Simulation summary

amorphous SiO2 with 4.1 OH per nm², (cyclopentadienyl)tris(dimethylamido)hafnium adsorbed on a full inhibitor layer of benzotriazole (bound by benzotriazole + OH* → C6H4N3* + H2O; 2.1 per nm²), 1.45 nm² cell
functional: transition-state theory on rev-vdW-DF2//r²SCAN+rVV10
remark: not checked against measurements; one patch of a glass that a learned potential made; the slab has a lower form; with estimated vibrations
Arrhenius E_des for intact molecular desorption at 250 °C: 0.79 eV
log10 of the molecular desorption rate constant in s⁻¹ at 150 °C: 9.6
log10 of the molecular desorption rate constant in s⁻¹ at 250 °C: 11.5
log10 of the molecular desorption rate constant in s⁻¹ at 350 °C: 12.7

bare Ru(0001) slab, MoCl5 adsorbed on a full inhibitor layer of acetylacetone (enol) (bound by Hacac → C5H7O2* + ½ H2; 2.5 per nm²), 1.57 nm² supercell
functional: transition-state theory on rev-vdW-DF2//r²SCAN+rVV10
remark: not checked against measurements; it binds more strongly between the inhibitors; the adsorbed precursor is ionized, so this holds only at about one per cell; with estimated vibrations
Arrhenius E_des for intact molecular desorption at 400 °C: 1.37 eV
log10 of the molecular desorption rate constant in s⁻¹ at 250 °C: 3.6
log10 of the molecular desorption rate constant in s⁻¹ at 400 °C: 6.6
log10 of the molecular desorption rate constant in s⁻¹ at 550 °C: 8.4

clean TiN(100), trimethylaluminium adsorbed, 1.16 nm² supercell
functional: transition-state theory on rev-vdW-DF2//r²SCAN+rVV10
remark: not checked against measurements
Arrhenius E_des for intact molecular desorption at 250 °C: 1.69 eV
log10 of the molecular desorption rate constant in s⁻¹ at 150 °C: -0.8
log10 of the molecular desorption rate constant in s⁻¹ at 250 °C: 3.0
log10 of the molecular desorption rate constant in s⁻¹ at 350 °C: 5.6
log10 of the molecular desorption rate constant in s⁻¹ at 450 °C: 7.5

a-HfO₂ with an OH site density of 6.7 sites/nm², HCOOH adsorbed, 1.19 nm² supercell
functional: transition-state theory on optB88-vdW//r²SCAN+rVV10
remark: not checked against measurements; one patch of a glass that a learned potential made
Arrhenius E_des for intact molecular desorption at 250 °C: 1.12 eV
log10 of the molecular desorption rate constant in s⁻¹ at 150 °C: 3.9
log10 of the molecular desorption rate constant in s⁻¹ at 250 °C: 6.5
log10 of the molecular desorption rate constant in s⁻¹ at 350 °C: 8.2
log10 of the molecular desorption rate constant in s⁻¹ at 450 °C: 9.4

bare W(110), MoF6 adsorbed on a full inhibitor layer of acetylacetone (enol) (bound by Hacac → C5H7O2* + ½ H2; 2.7 per nm²), less one molecule per cell,, 1.48 nm² cell
functional: transition-state theory on rev-vdW-DF2//r²SCAN+rVV10
remark: not checked against measurements; with estimated vibrations
Arrhenius E_des for intact molecular desorption at 400 °C: 3.07 eV
log10 of the molecular desorption rate constant in s⁻¹ at 250 °C: -13.0
log10 of the molecular desorption rate constant in s⁻¹ at 400 °C: -6.4
log10 of the molecular desorption rate constant in s⁻¹ at 550 °C: -2.2

Ru(0001) surface covered by disordered RuO₂ with 3.8 OH/nm² (Ru native-oxide model), aniline adsorbed, 1.57 nm² supercell
functional: transition-state theory on rev-vdW-DF2//r²SCAN+rVV10
remark: not checked against measurements; its electronic state is in doubt; one patch of a glass that a learned potential made
Arrhenius E_des for intact molecular desorption at 250 °C: 1.39 eV
log10 of the molecular desorption rate constant in s⁻¹ at 150 °C: 1.8
log10 of the molecular desorption rate constant in s⁻¹ at 250 °C: 5.0
log10 of the molecular desorption rate constant in s⁻¹ at 350 °C: 7.1
log10 of the molecular desorption rate constant in s⁻¹ at 450 °C: 8.6

amorphous Si3N4 with 4.3 NH2 and 4.3 NH per nm², dicarbonyl(cyclopentadienyl)(ethyl)ruthenium adsorbed, 1.16 nm² cell
functional: transition-state theory on optB88-vdW//r²SCAN+rVV10
remark: not checked against measurements; one patch of a glass that a learned potential made; the slab has a lower form
Arrhenius E_des for intact molecular desorption at 250 °C: 0.82 eV
log10 of the molecular desorption rate constant in s⁻¹ at 150 °C: 7.9
log10 of the molecular desorption rate constant in s⁻¹ at 250 °C: 9.8
log10 of the molecular desorption rate constant in s⁻¹ at 350 °C: 11.0
log10 of the molecular desorption rate constant in s⁻¹ at 450 °C: 11.9

a-TiO₂ with an OH site density of 4.1 sites/nm², MoO2Cl2 adsorbed on a full inhibitor layer of (dimethylamino)trimethylsilane (bound by SiMe3(NMe2) + H* → SiC3H9* + C2H7N; 3.4 per nm²), less one molecule per cell,, 1.46 nm² supercell
functional: transition-state theory on ωB97M-V//r²SCAN+rVV10
remark: not checked against measurements; one patch of a glass that a learned potential made; with estimated vibrations
Arrhenius E_des for intact molecular desorption at 400 °C: 0.90 eV
log10 of the molecular desorption rate constant in s⁻¹ at 250 °C: 10.0
log10 of the molecular desorption rate constant in s⁻¹ at 400 °C: 11.9
log10 of the molecular desorption rate constant in s⁻¹ at 550 °C: 13.1

a-Ta₂O₅ with an OH site density of 4.7 sites/nm², MoO2Cl2 adsorbed on a full inhibitor layer of butanethiol (bound by BuSH + OH* → C4H9S* + H2O; 3.1 per nm²), 1.27 nm² supercell
functional: transition-state theory on r²SCAN+rVV10
remark: not checked against measurements; one patch of a glass that a learned potential made; the slab has a lower form; with estimated vibrations
Arrhenius E_des for intact molecular desorption at 400 °C: 0.97 eV
log10 of the desorption prefactor of the molecularly adsorbed species in s⁻¹ at 400 °C: 18.8
log10 of the molecular desorption rate constant in s⁻¹ at 250 °C: 9.5
log10 of the molecular desorption rate constant in s⁻¹ at 400 °C: 11.6
log10 of the molecular desorption rate constant in s⁻¹ at 550 °C: 12.9

amorphous Al2O3 with 7.2 OH per nm², diethylzinc adsorbed, 1.11 nm² cell
functional: transition-state theory on rev-vdW-DF2//r²SCAN+rVV10
remark: not checked against measurements; one patch of a glass that a learned potential made; the slab has a lower form
Arrhenius E_des for intact molecular desorption at 250 °C: 0.76 eV
log10 of the molecular desorption rate constant in s⁻¹ at 150 °C: 8.2
log10 of the molecular desorption rate constant in s⁻¹ at 250 °C: 10.0
log10 of the molecular desorption rate constant in s⁻¹ at 350 °C: 11.1
log10 of the molecular desorption rate constant in s⁻¹ at 450 °C: 12.0

Si0.5Ge0.5(100), with OH on each dimer's Si and H on its Ge, on alternate sides of the row, aniline adsorbed, 1.22 nm² supercell
functional: transition-state theory on ωB97M-V//r²SCAN+rVV10
remark: not checked against measurements; one random arrangement of the alloy
Arrhenius E_des for intact molecular desorption at 250 °C: 0.68 eV
log10 of the molecular desorption rate constant in s⁻¹ at 150 °C: 9.4
log10 of the molecular desorption rate constant in s⁻¹ at 250 °C: 11.0
log10 of the molecular desorption rate constant in s⁻¹ at 350 °C: 12.0
log10 of the molecular desorption rate constant in s⁻¹ at 450 °C: 12.8

(2×1)-reconstructed Si(100) with each dimer capped by one OH and one H (OH groups all on the same side of the row), HfCl4 adsorbed, 1.18 nm² supercell
functional: transition-state theory on rev-vdW-DF2//r²SCAN+rVV10
remark: not checked against measurements
Arrhenius E_des for intact molecular desorption at 250 °C: 0.94 eV
log10 of the molecular desorption rate constant in s⁻¹ at 150 °C: 6.4
log10 of the molecular desorption rate constant in s⁻¹ at 250 °C: 8.5
log10 of the molecular desorption rate constant in s⁻¹ at 350 °C: 10.0
log10 of the molecular desorption rate constant in s⁻¹ at 450 °C: 11.0